Calculated properties

## non-crystalline In-Zn oxide of metal composition In:Zn = 1:5, O atom (bonded to 4 Zn; 3.83 Å from the defect) at an O vacancy (charge +2; the missing O was bonded to 4 Zn; nearest metals Zn at 2.1 Å, Zn at 2.4 Å, Zn at 2.5 Å, Zn at 3.1 Å and Zn at 3.2 Å)
LAK on r2SCAN geometries results
remark: such values missed their lab check; a learned potential made the glass; includes a lasting rearrangement of the glass
¹⁷O C_Q: 1.20 MHz

## TiAlN₂ in No. 141, one C atom captured by the Al monovacancy, C next to 1 N, host N displaced off the lattice sites, including the vacancy's formation, C taken from CH4 with release of H2, removed Al referred to the pure element
r²SCAN results
remark: not checked against measurements; a site further from the vacancy may bind it more
solution energy E_sol excluding zero-point energy: 7.05 eV
heat of solution with zero-point correction: 6.52 eV

## wz-Al₀.₇₅Sc₀.₂₅N:Ca,Zr with 8.33% Ca and 8.33% Zr as percentages of all cation sites, stress-free, one quasi-random Al28Sc12Zr4Ca4N48 cell, uniform polarization reversal through the layered hexagonal structure
r2SCAN+rVV10 results
average anion displacement relative to the cations: 1.004 Å
effective anion charge averaged over the switching path: -3.05 e

## Si dangling bond (backed by three O) with added OH near the interface of SiO2 on Si0.75Ge0.25(001) strained to Si, 3.6 Å into the amorphous SiO2 from interface 2
HSE results
remark: one site in one model; the site was built around H, so may be tight; a lower structure may be missing; not checked against measurements
energy of the passivation reaction with O₂ and H₂ molecules as atom reservoirs, Fermi level at the mid-gap of Si₀.₇₅Ge₀.₂₅, exothermic < 0: -5.47 eV
defect passivation reaction energy from H₂O evolving 1/2 H₂, exothermic negative, EF at midgap of Si₀.₇₅Ge₀.₂₅: -2.86 eV

## M-phase (P21/c) ZrO₂ (001) film with 6 layers of metal ions and vacuum on both sides, 2×1 cell, bare, doped with 1 Si for Zr per 54 Å² cell, dopants in the outermost cation layer
one-shot HSE06 on r2SCAN+rVV10 orbitals and geometries results
remark: the same calculation in r2SCAN+rVV10 missed its lab check; the doped film is only metastable with the dopants in the middle
E_seg (vs. middle of the slab, negative = favorable): -2.196 eV per Si

## amorphous In-Ga-Zn oxide (In:Ga:Zn = 3:1:2), In atom (bonded to 5 O; 2.78 Å from the defect) at interstitial H (charge +1; as a hydroxyl; nearest metals Zn at 2.5 Å, In at 2.5 Å, In at 2.8 Å, In at 2.9 Å and Ga at 2.9 Å)
r²SCAN results
remark: such values missed their lab check, which had only other elements; a learned potential made the glass
¹¹⁵In quadrupole coupling C_Q (eQV_zz/h): 106 MHz
EFG tensor asymmetry: 0.48

## Si(100)-(2×1), with one H on each dimer atom, reaction Si-H* + GeBr4 → Si-GeBr3* + HBr (ligand exchange on a hydrogen-ended surface), 1.18 nm² cell
transition-state theory on r2SCAN+rVV10 results
remark: not checked against measurements
log10 of the pseudo-first-order rate constant (s⁻¹) for reaction of a free site with the gas at 1 Torr and 100 °C: -14.6
log10 of the pseudo-first-order rate constant (s⁻¹) for reaction of a free site with the gas at 1 Torr and 200 °C: -11.1
log10 of the pseudo-first-order rate constant (s⁻¹) for reaction of a free site with the gas at 1 Torr and 300 °C: -8.9
log10 of the pseudo-first-order rate constant (s⁻¹) for reaction of a free site with the gas at 1 Torr and 400 °C: -7.2
common logarithm of the rate coefficient in s⁻¹ for reaction from the adsorbed state at T = 100 °C: -7.0
common logarithm of the rate coefficient in s⁻¹ for reaction from the adsorbed state at T = 200 °C: -2.7

## hydroxyl-covered monoclinic ZrO₂(001) with a bridging OH density of 7.5 × 10¹⁴ cm⁻², Si atom (in C3H9Si; bonded to 3 C, and to O of the surface) of the adsorbed product of the step O-H* + SiMe3(NMe2) → O-SiMe3* + HNMe2, coverage 0.93 per nm²
r2SCAN+rVV10 results
remark: the product may have lower forms
Si–C bond length: 1.87 Å
d(Si–O_surf): 1.66 Å
Δz above the uppermost heavy atom of the adsorbate-free surface: 1.6 Å

## diffusion of the pair of substitutional Ta and a vacancy on Al sites in bulk Al3Sc
GGA-PBEsol results
remark: the same calculation in r2SCAN missed its lab check
migration energy (Em): 1.50 eV

## bond scission in Ta(CH₃O)₄(NH)* to give Ta(CH₃O)₃(NH)* and CH₃O* on the N-terminated ε-TaN(101̄1) slab
harmonic transition-state theory on RPBE//rev-vdW-DF2 results
remark: the barrier may be too low, as DFT didn't follow the whole path
log10 of the forward rate coefficient in s⁻¹ at 200 °C: 13.0
log10 of the forward rate coefficient in s⁻¹ at 300 °C: 13.1
log10 of the forward rate coefficient in s⁻¹ at 400 °C: 13.1
base-10 logarithm of the per-site reverse rate constant in s⁻¹ at 300 °C and unit coverages: 1.2

## layered hexagonal (held flat) Al0.75Sc0.25N with Hf on 6.25% of the cation sites and compensating vacancies on 2.08% of the cation sites, clamped to the wurtzite phase's (0001) plane at +2% biaxial strain, one quasi-random Al32Sc12Hf3N48 cell
r²SCAN results
remark: not checked against measurements
relative energy (wurtzite film = 0): 107.7 meV per formula unit

## clean m-HfO₂(1̄11), F atom (in CF; bonded to C) of reacted CF2 (split into CF (on Hf and O) and F (on Hf)), coverage 0.76 per nm²
PBEsol ΔSCF on r2SCAN+rVV10 geometries results
remark: not checked against measurements; other products may be lower
F 1s core-electron binding energy shift (ΔCEBE) relative to F bound to C in an isolated CF₂ molecule: -3.32 eV

## H interstitial in an amorphous In-Y mixed oxide (In:Y = 5:1 by moles of metal)
DD-PBE0 results
remark: a learned potential made the glass; not checked against measurements; only 4 of 12 sites gave a value; a larger cell would probably lower r2SCAN's barrier at some sites
inter-site standard deviation of the lowest single-step barrier, metal-bound H to hydroxyl, charge -1: 0.43 eV

## rhombohedral Bi2Te3 in R-3m, Fe on Bi's site
r2SCAN+rVV10 with HSE06 band edges results
remark: not converged with the cell's size; such peaks were too low in GaN; this method missed its lab check on levels
luminescence band maximum for radiative capture of an electron by the defect with charge 0: 0.25 eV

## boron-doped amorphous silica (4 B per 15 Si, Si₃₀B₈O₇₂ supercell), reaction B-O + HCl → B-Cl + H-O of one molecule with one B-O bond, at one 1.37 Å bond picked as typical, with the attacked B bonded to 3 O, and the leaving O to 1 B and 1 Si at an angle of 131° to the bond
rev-vdW-DF2 on r2SCAN+rVV10 geometries results
remark: the same calculation in r2SCAN+rVV10 missed its lab check on reaction energies; the glass is a bond-switching model
energy of reaction from the separated gas molecule and glass, negative when energetically favored: 0.60 eV

## β-Si3N4(0001) with 6.0 NH2 and 6.0 NH per nm², etch step (*N)2(*NH)Si(NH2) + HF(g) + H2O(g) → (*N)2SiF(NH2)···*NH2 + H2O(g) (HF adding across the Si-N back bond (to *NH), with H2O as the proton's relay), 1.50 nm² cell
ωB97M-V//r2SCAN+rVV10 with a CCSD(T) cluster correction results
remark: not checked against measurements; a better way to the gas may need less
desorption energy of the volatile product: 0.66 eV

## zinc blende carborundum, C_{Si}–C_{Si}, in its lowest form at each charge
HSE results
remark: not checked against measurements
lowest eigenvalue of the elastic dipole tensor in charge state +1, with the Fermi level at the VBM (positive for lattice expansion): -29.4 eV
median eigenvalue of Pij for q = +1 and EF = Ev (positive = lattice expansion): -28.7 eV
maximum principal elastic dipole, charge +1, EF − E_VBM = 0 (positive for expansion): -10.9 eV

## splitting of adsorbed N₂ into 2 adsorbed nitrogen atoms on the ruthenium (101̄5) surface carrying 8.9 NH species per square nanometer, 1.35 nm² cell
RPBE//rev-vdW-DF2 results
remark: the barrier may be too high, as the path starts above the reactants' lowest state
transition-state energy relative to the gas-phase reactant: 1.98 eV
transition-state energy relative to that on the clean surface, both referenced to the gas phase: 1.55 eV

## Al(C2H5)2Cl adsorbed on Al-terminated RuAl(100)
detailed balance with unit sticking on r2SCAN+rVV10//rev-vdW-DF2 results
remark: the same calculation in rev-vdW-DF2 missed its lab check on binding energies
log10 of the rate constant for desorption in s⁻¹ at 300 °C: 0.5

## amorphous In-Ga-Zn oxide (In:Ga:Zn = 3:2:1), O atom (bonded to 4 In; 3.04 Å from the defect) at an O vacancy (charge 0; the missing O was bonded to 2 In and 1 Ga; nearest metals In at 1.5 Å, In at 1.8 Å, Ga at 2.2 Å, In at 3.6 Å and Ga at 3.7 Å)
HSE06 on r2SCAN geometries results
remark: such values missed their lab check; a learned potential made the glass; the structure isn't a minimum in HSE06; the sign means little, as η is near 1
¹⁷O C_Q: 2.18 MHz

## bare Pt(111), N atom (in C6H18N3Ti; bonded to 2 C and Ti, and to Pt of the surface; one of 2 alike) of the adsorbed product of the step Ti(NMe2)4 → Ti(NMe2)3* + NMe2*, coverage 0.94 per nm²
RPBE ΔSCF on r2SCAN+rVV10 geometries results
remark: not checked against measurements; the program warned about the relaxation's electronic state; the product may have lower forms
N 1s BE shift vs. N bonded to 2 C and Ti in Ti(NMe2)4(g) (adsorbate-free surface WF added): 1.23 eV

## a-InGaZnO (In:Ga:Zn = 5:1:3), O atom (bonded to 1 In, 1 Ga and 2 Zn; 2.79 Å from the defect) at interstitial H (charge -1; as a hydroxyl; nearest metals Zn at 2.3 Å, In at 2.6 Å, Ga at 2.8 Å, In at 2.9 Å and Zn at 3.0 Å)
r²SCAN results
remark: such values missed their lab check; a learned potential made the glass; it may ionize in a larger cell; metals trap two of the electrons, and in HSE06 such forms are almost never as stable as charge +1
¹⁷O C_Q: -2.57 MHz
EFG tensor asymmetry: 0.88

## a-InGaZnO (In:Ga:Zn = 1:1:2), Zn atom (bonded to 5 O; 2.92 Å from the defect) at an O vacancy holding one H (charge +1; as H on metal; the missing O was bonded to 1 In, 1 Ga and 2 Zn; nearest metals Ga at 1.8 Å, Zn at 2.2 Å, In at 2.5 Å, Zn at 2.9 Å and Ga at 3.2 Å)
HSE06 on r2SCAN geometries results
remark: such values missed their lab check; a learned potential made the glass
⁶⁷Zn quadrupolar coupling constant C_Q: 16.3 MHz

## Si0.5Ge0.5(100)-(2×1), with one H on each dimer atom, etch step (*Si)Ge(OH)3 + H2O(g) + H2O(g) → *SiH + Ge(OH)4(g) + H2O(g) (H2O breaking the last Ge-Si back bond, with a second H2O as the proton's relay; once the site has reacted with 2 H2O), at the Ge that starts bonded to O at 1.78, O at 1.79, O at 1.80 and Si at 2.40 Å, whose 2.40 Å bond breaks, 1.22 nm² cell
HSE06-D3(BJ)//r2SCAN+rVV10 with a ωB97M-V cluster correction results
remark: not checked against measurements; may include the relief of strain in an etched pit; one random arrangement of the alloy
energy of the separated products relative to the separated reactants: 0.04 eV
relative energy of the adsorbed product state (separated reactants = 0): -0.92 eV
E(both gaseous products desorbed) − E(both adsorbed): 0.96 eV

## non-crystalline In-Ga oxide of metal composition In:Ga = 1:2, O atom (bonded to 1 In and 2 Ga; 3.14 Å from the defect) at interstitial H (charge +1; as a hydroxyl; nearest metals Ga at 2.2 Å, Ga at 2.4 Å, Ga at 2.5 Å, In at 2.9 Å and Ga at 3.3 Å)
LAK on r2SCAN geometries results
remark: such values missed their lab check; a learned potential made the glass
¹⁷O C_Q: 4.39 MHz

## the reaction Ir(EtCp)(cod)* + O* → Ir(cyclo[CCH2CH2CHCHCH2CH2CH])(EtCp)* + OH* on Ir(111) precovered with 5.0 O per nm², 1.61 nm² cell, cod: 1,5-cyclooctadiene
rev-vdW-DF2 results
remark: this method missed its lab check on clean surfaces' barriers; a lower path, on which other bonds change too, may exist; only an estimate, as no saddle converged; the clean surface's cell may differ in width
transition-state energy relative to that on the clean surface, both referenced to the gas phase: 0.16 eV

## 2H-MoSe₂ (P63/mmc) doped on the Se site to Sb/(Sb + Se) = 6.25% (2.0×10²¹ cm⁻³), bulk layered crystal, periodic array of neutral dopants, at the undoped r2SCAN+rVV10 lattice, no spin-orbit coupling
TASK on r2SCAN+rVV10 geometries results
remark: not checked against measurements
doping-induced valence band edge shift (aligned at the host cores): 0.148 eV
Bloch character retained by the valence band edge: 94 %
Sb character of the VBM: 6.3 %
exchange splitting of the valence band maximum (minority minus majority spin): 0.063 eV
ΔE_CBM (doped minus undoped, host cores aligned): 0.026 eV
conduction-band-edge spectral weight after doping: 94 %

## EtOH adsorbed on α-quartz SiO2(0001) with 9.7 F per nm², coverage 0.70 per nm², intact
RPBE-D3//r2SCAN+rVV10 results
remark: not checked against measurements
adsorption energy, defined as E(adsorbate/surface) − E(surface) − E(free adsorbate): -0.26 eV

## zinc blende indium monophosphide in No. 216, point defect Ptᵢ, neutral
PBEsol (partly with r2SCAN force constants) + T-matrix and Boltzmann transport results
remark: the same calculation in r2SCAN missed its lab check; from a small supercell, whose images affect the defect strongly; rough, as an atom is too loosely held to be harmonic
defect concentration at which κ_latt(300 K) is 10% below its defect-free value: 9.3e+17 cm^-3
defect concentration at which κ_latt(300 K) is 50% below its defect-free value: 1.4e+19 cm^-3

## bare TiN(111), ending in Ti, recoil ejection of Ti from the surface, kick along the outward normal to the Ti atom, which has 3 Ti-N bonds to the surface and is outermost, 0.93 nm² cell at 0 K
r²SCAN results
remark: not checked against measurements; r2SCAN probably overstates the slab's magnetism; the free atom's calculated spin isn't the real one's
frozen-geometry removal energy E_rem of neutral Ti: 6.76 eV

## zirconium (Zr) in No. 194, Sn diffusing by the vacancy mechanism, on Zr's site, paired with a vacancy of Zr
r²SCAN results
m_Sn, lowest-energy state: 0 μ_B
ground-state relaxation volume: -13.8 Å^3
shortest Sn–Zr interatomic distance in the most stable configuration: 3.11 Å

## non-crystalline Ga-Zn oxide of metal composition Ga:Zn = 1:1, O atom (bonded to 2 Ga and 1 Zn at 1.80 to 1.96 Å), defect-free, quenched sample 5
HSE06 on r2SCAN geometries results
remark: such values missed their lab check; a learned potential made the glass
¹⁷O C_Q: 5.11 MHz